Simulation summary

Task: estimate the SevenNet-l3i5 (machine-learned potential) result for Ti2TaVSi8 in C222.
Answer: bulk modulus 157 GPa

Q: What does LDA give for GeSb2Se2Te2 in R-3m?
A: The density of states within about 0.2 eV of the Fermi level is 0.113 states/eV per atom, the shear modulus (Hill average) is 32.78 GPa, the Young's modulus (Hill average) is 82.91 GPa, the elastic constant C11 is 99.78 GPa, the elastic constant C12 is 25.13 GPa and the elastic constant C13 is 49.04 GPa.

As measured, TiN (Fm-3m) has a work function of 3.74 eV.
Q: What does PBE give for the (110) surface of TiN (5.9 Å film)?
A: The work function is 3.29 eV.

Q: What does PET-OMat-S (machine-learned potential) give for the (010) surface of SnGeTe2 in Cm (6.5 Å film)?
A: The surface energy is 0.33 J/m².